First-principles data

We ran r²SCAN on the Be_Ga–Ga_Sb center in gallium antimonide-I (trigonal C_3v center, charge q = -1) and found that its average Be–Sb bond length (3 bonds of the defect Be, 64-site supercell, single k-point) is 2.416 angstrom and its total spin moment m_spin is 0 Bohr magnetons.